{"compound": "N_S-doped HfS2 (P-3m1) at 1.04% site fraction, 3.1×10²⁰ N/cm³", "system": "neutral dopants periodically arranged in the layered bulk, cell fixed to the undoped r2SCAN+rVV10 one, spin-orbit interaction omitted", "method": "TASK on r²SCAN+rVV10 geometries", "remark": "not checked against measurements", "number of free holes per dopant": 1}
{"compound": "2H-phase MoSe2 (P63/mmc) with 1% P-for-Se substitution (dopant concentration 3.2×10²⁰ cm⁻³)", "system": "neutral dopants periodically arranged in the layered bulk, cell fixed to the undoped r2SCAN+rVV10 one, spin-orbit interaction omitted", "method": "r²SCAN on r²SCAN+rVV10 geometries", "remark": "not checked against measurements", "number of free holes per dopant": 1}
{"compound": "cubic BN (F-43m) with Mg on 6.25% of the B sites (5.3×10²¹ cm⁻³)", "system": "periodic array of neutral dopants, at the undoped r2SCAN lattice, no spin-orbit coupling", "method": "TASK on r²SCAN geometries", "remark": "not checked against measurements", "number of free holes per dopant": 1}
{"compound": "Zn-substituted AlSb (F-43m, Al-site dopant fraction 6.25%, dopant concentration 1.1×10²¹ cm⁻³)", "system": "non-SOC calculation, ordered array of charge-neutral dopants, undoped r2SCAN+rVV10 cell parameters", "method": "LAK on r²SCAN geometries", "remark": "not checked against measurements", "number of free holes per dopant": 1}
{"compound": "2H-phase MoS2 (P63/mmc) with 2.08% N-for-S substitution (dopant concentration 7.7×10²⁰ cm⁻³)", "system": "neutral dopants periodically arranged in the layered bulk, cell fixed to the undoped r2SCAN+rVV10 one, spin-orbit interaction omitted", "method": "LAK on r²SCAN+rVV10 geometries", "remark": "not checked against measurements; one dopant per cell can't show mixed charge states", "number of free holes per dopant": 1}
{"compound": "Si-substituted BAs (F-43m, 1.56% Si occupancy on the As site, 5.7×10²⁰ cm⁻³)", "system": "regularly spaced neutral dopants, constrained to the pristine r2SCAN cell, no SO coupling", "method": "LAK on r²SCAN geometries", "remark": "not checked against measurements", "number of free holes per dopant": 1}
{"compound": "Cd-substituted AlP (F-43m, Al-site dopant fraction 6.25%, dopant concentration 1.5×10²¹ cm⁻³)", "system": "regularly spaced neutral dopants, constrained to the pristine r2SCAN cell, no SO coupling", "method": "TASK on r²SCAN geometries", "remark": "not checked against measurements", "number of free holes per dopant": 1}
{"compound": "C-substituted BP (F-43m, 1.56% C occupancy on the P site, 6.7×10²⁰ cm⁻³)", "system": "regularly spaced neutral dopants, constrained to the pristine r2SCAN cell, no SO coupling", "method": "TASK on r²SCAN geometries", "remark": "not checked against measurements", "number of free holes per dopant": 1}
{"compound": "2H-phase MoS2 (P63/mmc) with 3.12% V-for-Mo substitution (dopant concentration 5.8×10²⁰ cm⁻³)", "system": "neutral dopants periodically arranged in the layered bulk, cell fixed to the undoped r2SCAN+rVV10 one, spin-orbit interaction omitted", "method": "r²SCAN on r²SCAN+rVV10 geometries", "remark": "not checked against measurements", "number of free holes per dopant": 1}
{"compound": "Cd-substituted GaSb (F-43m, Ga-site dopant fraction 6.25%, dopant concentration 1.1×10²¹ cm⁻³)", "system": "non-SOC calculation, ordered array of charge-neutral dopants, undoped r2SCAN+rVV10 cell parameters", "method": "TASK on r²SCAN geometries", "remark": "not checked against measurements", "number of free holes per dopant": 1}